tetragonal In2Al2P3As (P-4m2), under uniaxial strain of -1.5% in the [110] direction | DFT-PBEsol | wavenumber of the lowest-lying optical phonon at the Brillouin zone centre (negative if imaginary): 47.90 1/cm
tetragonal Rb2FeBr4 (I4/mmm) | DFT-r2SCAN (remark: not the ground state; without LO-TO splitting) | maximum zone-center phonon frequency (no LO-TO splitting): 165 1/cm
orthorhombic V2Rh3 (Immm), pressure: 16 GPa | DFT-r2SCAN | density of states N(E) averaged over approximately EF ± 0.2 eV: 0.919 states/eV per atom
rhombohedral ScIn3GaN5 (R3m), (0001) biaxial strain, ε = -1.5% | DFT-r2SCAN | cell volume per atom: 14.2 Å3/atom
GaAl4N2As3 (R3m), +1.5% biaxial strain in the (0001) plane, other dimensions held | DFT-HSE06 | calculated band gap: 0.00 eV
MoSbF6 (R-3) | rev-vdW-DF2+U | maximum local spin moment: 2.532 μB
triclinic Ta2TiSnS8 (P-1) | r²SCAN+rVV10 | density of states N(E) averaged over approximately EF ± 0.4 eV: 0.409 states/eV per atom
Ga5SbAs4 (I-4m2) | GW (G0W0@r²SCAN) | calculated band gap: 1.18 eV
cubic C (Fd-3m), (110) in-plane biaxial strain of +3%, no out-of-plane cell relaxation | DFT (LDA) | strain energy: 37.96 meV per atom | mean in-plane stress σ∥ (positive = tensile): 34.49 GPa
rhombohedral MgY2HfO6 (R-3) | DFT-r2SCAN | bulk modulus: 120 GPa
D022 NbAl3 (I4/mmm) | PET-OMat-S (machine-learned potential) (remark: without LO-TO splitting) | maximum zone-center phonon frequency (no LO-TO splitting): 350 1/cm
rhombohedral Ti2AlN (R-3m) | PBEsol+DMFT | calculated band gap: 0.00 eV [expt.: Ti2AlN (MAX phase, P63/mmc): band gap 0 eV (a metal, no gap)]
cubic Cs2LiScCl6 (Fm-3m) | DFT-PBEsol | wavenumber of the lowest-lying optical phonon at the Brillouin zone centre (negative if imaginary): 54.05 1/cm
monoclinic Al2InB2As5 (Cm) | MS0 | E_form: -0.18 eV atom⁻¹
rhombohedral V2IrC (R3m), under uniaxial strain of +0.5% in the [11-20] direction | DFT-r2SCAN | a: 2.836 Å | c lattice constant: 19.60 Å | ρ_calc: 11.14 g cm⁻³ | average nearest-neighbour interatomic distance: 2.159 Å | distance from iridium to the closest atom in its first coordination shell: 2.663 Å | longest Ir–X distance (X = first-shell neighbor): 2.849 Å
rhombohedral Sc2SiGeSe6 (R3), (0001) biaxial strain, ε = -1.5% | DFT (LDA) | strain energy: 4.034 meV per atom | mean in-plane stress σ∥ (positive = tensile): -1.860 GPa
BaSF (C2/m) | DFT-PBEsol (remark: without LO-TO splitting) | maximum zone-center phonon frequency (no LO-TO splitting): 497 1/cm
hexagonal Hf4N2AsTe (P-6m2) | DFT-r2SCAN | calculated band gap: 0.00 eV
Sc2NiAs (Amm2) | DFT-HSE06 (remark: without LO-TO splitting) | maximum zone-center phonon frequency (no LO-TO splitting): 260 1/cm
HgPb2ZnTe4 (C2/m) | DFT-PBEsol | density of states N(E) averaged over approximately EF ± 0.2 eV: 0.317 states/eV per atom | shear modulus (VRH average): 14.36 GPa | aggregate Young's modulus Y (VRH): 39.36 GPa | Poisson's ratio from the Hill-averaged bulk and shear moduli: 0.370 | longitudinal wave velocity of the polycrystalline aggregate: 2.849 km/s | S-wave velocity of the polycrystalline material: 1.293 km/s
hexagonal Ti2CP (P63/mmc) | LAK | density of states N(E) averaged over approximately EF ± 0.2 eV: 0.522 states/eV per atom
trigonal Mg2CdZnTe4 (P3m1) | DFT-r2SCAN (remark: without LO-TO splitting) | maximum zone-center phonon frequency (no LO-TO splitting): 280 1/cm
monoclinic Ge2BiGaSe5 (Cm) | GW (G0W0@r²SCAN) | calculated band gap: 0.96 eV
trigonal MgCd2F6 (P-31m) | DFT-r2SCAN | ε(0): 6.7
orthorhombic Sn3S2Se (Immm) | PET-MAD-S 1.6 (machine-learned potential) (remark: without LO-TO splitting) | maximum zone-center phonon frequency (no LO-TO splitting): 184 1/cm
rhombohedral Y2ZnTiO6 (R-3) | MS-B86bl | hole effective mass (harmonic mean over directions): 1.056 mₑ
rhombohedral CdSiF6 (R-3), (10-10) in-plane biaxial strain of +2%, no out-of-plane cell relaxation | DFT (LDA) | strain energy: 3.068 meV per atom | mean in-plane stress σ∥ (positive = tensile): 1.959 GPa
tetragonal MgBe2ZnSe4 (P-42m) | DFT-r2SCAN | conduction-band effective mass: 0.24 mₑ
tetragonal FeCoNi2 (P4/mmm), (001) in-plane biaxial strain of +2%, no out-of-plane cell relaxation | SCAN | density of states N(E) averaged over approximately EF ± 0.2 eV: 0.569 states/eV per atom | average Fermi velocity: 4.208 10⁵ m/s | spin polarization P close to the Fermi level: -49.18 % | maximum local spin moment: 3.047 μB
orthorhombic WCo2 (Cmcm) | DFT-PBEsol | cell volume per atom: 11.8 Å3/atom
GeV2S4Se2 (P-3m1) | vdW-DF2 | cell volume per atom: 21.8 Å3/atom
orthorhombic ordered Mg0.5Cd0.5Se (Pmmn) | DFT-r2SCAN | ε(0): 26.3